First-principles data

At the GGA-PBEsol level, Y₂Si₂S₇ (space group C2/m) shows a polycrystalline shear wave velocity of 2.741 km/s and an elastic Debye temperature θD of 317.7 K. At the MACE-MPA-0 (machine-learned potential) level, BeHgPbSe₄ (space group Aem2) shows a polycrystalline shear wave velocity of 1.197 km/s and an elastic Debye temperature θD of 130.9 K. According to r²SCAN, ZnTlGaSe2Te2 (space group C2) has a polycrystalline shear wave velocity of 1.759 km/s and an elastic Debye temperature θD of 187.7 K. According to PET-MAD-S 1.6 (machine-learned potential), ScAg₂GaS₄ (space group P1) has a polycrystalline shear wave velocity of 1.702 km/s and an elastic Debye temperature θD of 202.2 K.